DFT results

Compound; Symmetry; Functional; Result
monoclinic Ba3CaLa2Cu6O13; Cm; r²SCAN; net magnetization 0.0 μ_B/atom
Y2AgAu3Al4; P-4m2; r²SCAN; "absorptive part of the interband relative permittivity at 3 eV 9.3; absorptive part of the interband relative permittivity at 5 eV 7.3"
Ga2Te5; Cc; r2SCAN+rVV10; "CB effective mass mn* within the layers 0.29 mₑ; m*_DOS (electrons) 0.86 mₑ; effective conduction band density of states (300 K) 2e+19 cm^-3; gap to the next-higher conduction band 0.00 eV; mh 0.48 mₑ; effective hole mass in the layer plane 0.44 mₑ"
monoclinic SnSb7; Pm; r2SCAN+rVV10; elastic tensor component C46 5.6 GPa
trigonal Bi3SeBr7; P3m1; r2SCAN+rVV10; "m*_DOS (electrons) 0.68 mₑ; effective conduction band density of states (300 K) 1.4e+19 cm^-3; gap to the next-higher conduction band 0.51 eV; mh 3.4 mₑ; m*_DOS,h 7.7 mₑ; NV (300 K) 5.3e+20 cm^-3"
Ca4ScTe5; I4/mmm; r2SCAN+rVV10; enthalpy of formation -1.8 eV per atom
orthorhombic La2InGaSe5; Cmc21; r2SCAN+rVV10; energy spacing of the two uppermost valence bands 0.00 eV
NaCuF2; R-3m; r²SCAN; "number of 3d electrons per copper atom in filled states 9.6; DOS-weighted average of E − E_VBM over occupied Cu 3d states -1.03 eV; number of 2p electrons per fluorine atom in filled states 5.8; DOS-weighted average of E − E_VBM over occupied F 2p states -4.98 eV"
Ti5Al2Sn; I4/mmm; r²SCAN; "Ti 3d contribution to N(EF) in states per eV per Ti atom 0.93; Al 3p contribution to N(EF) in states per eV per Al atom 0.16; Sn 5s contribution to N(EF) in states per eV per Sn atom 0.006; Sn 5p contribution to N(EF) in states per eV per Sn atom 0.20"
trigonal ZnRhF6; P-31c; r²SCAN; "maximum local spin magnetic moment μ_spin within a sphere 0.58 Bohr magnetons; average spin splitting in the highest 1 eV of occupied states 0.007 eV; avg. spin splitting (CBM to CBM + 1 eV) 0.00 eV; energy of the most stable non-altermagnetic spin configuration with respect to the most stable altermagnetic one -0.1 meV per magnetic atom"
trigonal Al3H7S; P3m1; r2SCAN+rVV10; "average Bader volume of Al 4.6 Å3; average Bader volume of H 11.9 Å3; average Bader volume of S 34.8 Å3"
monoclinic BiCuMgS3; P21/m; r²SCAN; "distance between the nearest copper and sulfur atoms 2.32 Å; distance between the nearest magnesium and sulfur atoms 2.51 Å; distance between the nearest bismuth and sulfur atoms 2.81 Å"
tetragonal ScTiCu4Zn2; P4/mmm; r²SCAN; "ε1 at 633 nm -2.2; imaginary part of the dielectric function at 633 nm 11"
Y3MgRhPt2Zn2; Amm2; r²SCAN; "absorptive part of the interband relative permittivity at 3 eV 12; absorptive part of the interband relative permittivity at 5 eV 6.7"
rhombohedral MgIr3Si7; R-3c; r²SCAN; "ε1 at 633 nm 15; imaginary part of the dielectric function at 633 nm 12"
rhombohedral CsNaV2Cl8; R-3; r2SCAN+U+rVV10; V/N 28 Å³ per atom